1. famatinite-type Cu3AsSe4, tin substituting for arsenic (SnAs), 1 of 4 replaced: DFT-PBE lattice constant a 5.650 Å, lattice constant c 11.26 Å, mean distance from the doped site to its 4 nearest neighbours 2.605 Å, change in volume per atom 0.967 %
2. BiSbTe3, nanosheet: DFT (r2SCAN) electron affinity 4.4 eV
3. In2TeSe (Cm), sheet, 1 layer: rev-vdW-DF2 calculated smallest direct gap 1.441 eV
4. HfZrS3Se (P3m1), iodine substituting for sulfur (IS) (site 1 of 3), 1 of 12 replaced: PBE+D3(BJ) lattice constant a 3.650 Å, lattice constant c 11.98 Å, mean distance from the doped site to its 3 nearest neighbours 2.944 Å, change in volume per atom 3.151 %
5. wurtzite SiGe (P63mc): DFT (r2SCAN) volume 21 Å³/atom
6. Hf2GeSiO8 (I-4): PW91 (remark: doubtful) hole mass (harmonic mean over directions) 1.504 m_e
7. VNbO4 (100) surface (Imm2), film 8.0 angstroms in thickness: DFT-PBE (remark: doubtful) density of states within about 0.2 eV of the Fermi level 0.203 states/eV per atom, spin polarisation near the Fermi level 99.87 %
8. NbP2 (C2/m): MS2 (remark: doubtful: it includes the strain energy of another functional's geometry) energy of formation -0.7 eV/atom